[hybrid DFT (HSE06)] Sr2In6Ga (space group P-3m1), on the lattice of Sr2In6Sn: calculated E_g = 0.00 eV